Computed values

At the DFT (PBEsol) level, ReRb3O4 in Imm2, no. 44 (under uniaxial strain of +2.4% in the [001] direction) shows an energy relative to the unstrained cell of 0.815 meV/atom and a uniaxial stress, positive in tension of 0.597 GPa. According to DFT (LDA), ZnMgSc6N2 in R32, no. 155 (remark: doubtful: it includes the strain energy of another functional's geometry) has an energy of formation of -1.03 eV/atom. According to DFT (PBEsol), In4Fe3Mn in P4/mmm, no. 123 has a net moment of 1.17 μB/atom. According to rigid-ion Morse (force field), GeSiO4 in Fdd2, no. 43 (under uniaxial strain of -1.5% in the [001] direction) has an energy relative to the unstrained cell of 0.776 meV/atom and a uniaxial stress, positive in tension of -1.051 GPa. At the SevenNet-l3i5 (machine-learned potential) level, Lu2NO in R-3m, no. 166 shows a bulk modulus of 182 GPa. At the DFT (r2SCAN) level, Bi2LaO4Cl in P4/mmm, no. 123 ((001) in-plane biaxial strain of +1%, no out-of-plane cell relaxation) shows a mean distance to the nearest neighbour of 2.442 Å, a shortest distance from Cl to its first shell of neighbours of 3.462 Å and a longest distance from Cl to its first shell of neighbours of 3.995 Å. At the DFT (PBEsol) level, Fe3Co4Si in I4/mmm shows a calculated band gap of 0.00 eV. At the DFT (r2SCAN) level, RuKO3 in P2_1/c, no. 14 shows a largest spin moment on one atom of 0.493 μB. At the hybrid DFT (HSE06) level, Rh4ZrMg2Ge in P4/mmm, no. 123 shows an elastic constant C33 of 248.9 GPa, an elastic constant C44 of 76.65 GPa, a Poisson's ratio (Hill average) of 0.307, a longitudinal speed of sound in a polycrystal of 5.649 km/s, a transverse speed of sound in a polycrystal of 2.983 km/s and an elastic Debye temperature of 404.3 K. At the hybrid DFT (HSE06) level, SnVS2Se2 in C2/m, no. 12 shows a calculated band gap of 0.00 eV. At the hybrid DFT (HSE06) level, Gd2CN2O2 in P-3m1, no. 164 ((0001) in-plane biaxial strain of +1.5%, no out-of-plane cell relaxation) shows a calculated band gap of 4.90 eV. At the MACE-MPA-0 (machine-learned potential) level, SrHg2Ga2 in P4/nmm shows a bulk modulus of 38 GPa. At the DFT (PBEsol) level, Sn4Cd4Se7Te in Pmm2, no. 25 (cell parameters taken from Cd4Zn4Se7Te) shows a density of states within about 0.4 eV of the Fermi level of 0.317 states/eV per atom. According to DFT (PBEsol), Ir10VNb in C2/m, no. 12 has a volume of 14.1 Å³/atom. According to DFT (r2SCAN), Al7MgCaSr in P-4m2, no. 115 (at p = 8 GPa) has a density of states within about 0.4 eV of the Fermi level of 0.216 states/eV per atom. According to revTPSS, Na3TeF in Pm-3m (+0.5% biaxial strain in the (001) plane) has a volume of 20.7 Å³/atom.